* Cu5AgNi2(110) surface [Pmm2, orthorhombic], 4.2 Å film: SevenNet-0 (machine-learned potential) surface energy 1.31 J m-2